According to rev-vdW-DF2, Ru(Me-amd) adsorbed on Ru(10-11) (Me-amd: N,N'-dimethylacetamidinate) (remark: this method missed its lab check) has an energy of formation from Ru(s), CH<sub>4</sub>(g), NH<sub>3</sub>(g) and H<sub>2</sub>(g) of 3.16 eV. According to HSE06 (relaxed in HSE06), interstitial O<sub>2</sub> in a-InGaZnO<sub>4</sub> (at a site beside a void where it rests at charge 0 as a triplet O2 molecule, with O bonded to In at 2.63 Å, and O bonded to no metal, Fermi level at the conduction band minimum, against O2 gas) (remark: a learned potential made the glass; not checked against measurements, and a related check on crystals missed; without dispersion; one site in one model) has a defect formation energy, q = 0 of 0.56 eV, a defect formation energy, q = -1 of 0.35 eV and a defect formation energy, q = -2 of -0.15 eV. At the RPBE//rev-vdW-DF2 level, Mo((CH3)3CN)2Cl adsorbed on Mo(110) (remark: the same calculation in rev-vdW-DF2 missed its lab check; some starts fell apart, so it may be short-lived) shows a ΔE<sub>f</sub> (vs. Mo(s), CH<sub>4</sub>(g), NH<sub>3</sub>(g), HCl(g), H<sub>2</sub>(g)) of 6.03 eV.